With MACE-MPA-0 (machine-learned potential), we obtain for a neutral Nb vacancy (VNb) in C15 NbCr₂ (Cr-rich case, periodic cell with 24 atoms) a formation energy of 3.94 eV.
Calculations on a neutral Ga antisite on the N site (GaN) in GaN ((0001) biaxial strain ε = +0.75%, 36-atom cell, N-rich limit) with PW91 (remark: doubtful: it includes the strain energy of another functional's geometry) yield a formation energy of 7.82 eV.
Calculations on a neutral Ru self-interstitial (Ruᵢ) in η-Zr₄Ru₂N (28-site supercell, all Δμ = 0 relative to the elemental phases) with r²SCAN yield a formation energy of 4.84 eV.
With PET-OMAD-S (machine-learned potential), we obtain for a neutral Al vacancy (VAl) (site 2 of 5) in Ti₄PtAl₇ (Pmmm, #47) (24-site supercell, all Δμ = 0 relative to the elemental phases) a formation energy of 2.11 eV.
Calculations on a neutral Ti vacancy (VTi) in L12 TiZn₃ (Ti-rich case, periodic cell with 32 atoms) with GGA-PBEsol yield a formation energy of 2.18 eV.
With GGA-PBEsol, we obtain for a neutral N vacancy (VN) (site 3 of 8) in Ge₅SiN₈ (Pm, #6) (28-site supercell, all Δμ = 0 relative to the elemental phases) a formation energy of 2.73 eV.
With RPBE, we obtain for a neutral Sn vacancy (VSn) (site 4 of 4) in Pb₂Sn₄S₃Se₃ (Pm, #6) (24-site supercell, all Δμ = 0 relative to the elemental phases) (remark: doubtful: it includes the strain energy of another functional's geometry) a formation energy of 0.97 eV.
With PET-MAD-S 1.6 (machine-learned potential), we obtain for a neutral Au vacancy in Pd2Au (Immm) (27-atom cell, Au-rich) a formation energy of 1.60 eV.
Calculations on a neutral Ge vacancy (site 5 of 6) in SnGe3 (P3m1) (32-atom cell, Ge-rich) with GGA-PBE yield a formation energy of 1.90 eV.
With LDA, we obtain for a neutral S vacancy (VS) in molybdenite (MoS₂) (P6₃/mmc, #194) ((0001) biaxial strain ε = +2.4%, 24-atom cell, Mo-rich limit) (remark: doubtful: it includes the strain energy of another functional's geometry) a formation energy of 2.03 eV.
Calculations on a neutral S interstitial in Mo2S3Te (P3m1) (24-atom cell, from the pure elements) with rev-vdW-DF2 yield a formation energy of 1.30 eV.
Calculations on a neutral Sb antisite on the P site (SbP) in In₄PAs₂Sb (Amm2, #38) (32-site supercell, all Δμ = 0 relative to the elemental phases) with r2SCAN+SOC (remark: doubtful: it includes the strain energy of another functional's geometry) yield a formation energy of -0.02 eV.
With GGA-PBEsol, we obtain for a neutral Sn antisite on the Nb site (SnNb) in A15 Nb₃Sn (Sn-rich case, periodic cell with 32 atoms) a formation energy of -0.10 eV.
With GGA-PBE, we obtain for a neutral Zn vacancy (VZn) (site 1 of 5) in Mg₂Zn₅O₇ (R3m, #160) (42-site supercell, all Δμ = 0 relative to the elemental phases) a formation energy of 5.45 eV.
Calculations on a neutral S antisite on the Se site (SSe) (site 1 of 2) in Pb₄SSe₃ (Pmmm, #47) (32-site supercell, all Δμ = 0 relative to the elemental phases) with PET-OMat-S (machine-learned potential) yield a formation energy of 0.04 eV.
With GGA-PBE, we obtain for a neutral Ga interstitial in GaAl3N4 (P3m1) (32-atom cell, from the pure elements) (remark: doubtful: it includes the strain energy of another functional's geometry) a formation energy of 9.87 eV.
With LDA, we obtain for a neutral Sb-on-Te antisite (3-fold site) in a sheet of AsSbSTe2 (under +1.6% of biaxial strain in its plane, 35-atom cell, from the pure elements) a formation energy of 0.64 eV.
With MACE-MPA-0 (machine-learned potential), we obtain for a neutral N vacancy (VN) (site 3 of 3) in Hf₃Zr₂N₅ (C2/m, #12) (30-site supercell, all Δμ = 0 relative to the elemental phases) a formation energy of 3.36 eV.
With GGA-PBEsol, we obtain for a neutral Th antisite on the Rh site (ThRh) (next to 6 Ga and 3 Th) in ThRhGa (P31m, #157) (27-site supercell, all Δμ = 0 relative to the elemental phases) a formation energy of 4.12 eV.
With GGA-PBE, we obtain for a neutral Te vacancy (VTe) (next to 3 Ge and 3 Sb) in a sheet of GeSb₂SeTe₃ (28-site supercell, all Δμ = 0 relative to the elemental phases) a formation energy of 1.40 eV.
With GGA-PBE, we obtain for a neutral Li vacancy (VLi) in MnPd₂Li (Fm3̄m, #225) (32-site supercell, all Δμ = 0 relative to the elemental phases) (remark: doubtful: it includes the strain energy of another functional's geometry) a formation energy of 1.51 eV.
Calculations on a neutral Zn vacancy (VZn) in CdZnO₂ (Cm, #8) (+3% biaxial strain in the (101̄0) plane of the ordered structure, 36-atom supercell, referenced to the pure elements) with GGA-PBE yield a formation energy of 5.05 eV.
With PET-OMat-S (machine-learned potential), we obtain for a neutral Zn vacancy (VZn) in Zn₂Cd₃S₄Te (I4̄m2, #119) (30-site supercell, all Δμ = 0 relative to the elemental phases) a formation energy of 3.07 eV.
With PET-OMAD-S (machine-learned potential), we obtain for a neutral Pt vacancy (VPt) in PtCuAl₂ (P4/mmm, #123) (32-site supercell, all Δμ = 0 relative to the elemental phases) a formation energy of 1.82 eV.
With LDA, we obtain for a neutral P antisite on the As site (PAs) in Al₄P₃As (I4̄2m, #121) (biaxially strained by -0.5% in the (001) plane, supercell of 40 atoms, pure-element chemical potentials) a formation energy of -0.28 eV.
With LAK, we obtain for a neutral Si vacancy (next to 3 Hf and 3 Ti) in HfNb2TiSi4 (R3m) (32-atom cell, from the pure elements) (remark: doubtful: it includes the strain energy of another functional's geometry) a formation energy of 1.58 eV.
With rev-vdW-DF2, we obtain for a neutral Te antisite on the S site (TeS) in WHfS₂Te₂ (P6̄m2, #187) (24-site supercell, all Δμ = 0 relative to the elemental phases) a formation energy of 1.47 eV.
Calculations on neutral H in an interstitial position (Hᵢ) in Pd (27-site supercell, all Δμ = 0 relative to the elemental phases) with GGA-PBEsol yield a formation energy of -0.29 eV.
With PET-MAD-S 1.6 (machine-learned potential), we obtain for neutral Cu in an interstitial position (Cuᵢ) in Sn₃C₂Ge (P3m1, #156) (24-site supercell, all Δμ = 0 relative to the elemental phases) a formation energy of 1.51 eV.
Calculations on a neutral O vacancy (site 5 of 6) in MgCdSn2O6 (Cm) (30-atom cell, from the pure elements) with SevenNet-l3i5 (machine-learned potential) yield a formation energy of 4.17 eV.
Calculations on a neutral Si antisite on the Se site (SiSe) in a sheet of HgSiCSe (+1.5% in-plane biaxial strain, 36-atom supercell, referenced to the pure elements) with revPBE+D3(BJ) (remark: doubtful: it includes the strain energy of another functional's geometry) yield a formation energy of 0.57 eV.
Calculations on a neutral As vacancy (VAs) (site 6 of 6) in GaAlAs₂ (Cm, #8) (36-site supercell, all Δμ = 0 relative to the elemental phases) with GGA-PBEsol yield a formation energy of 3.21 eV.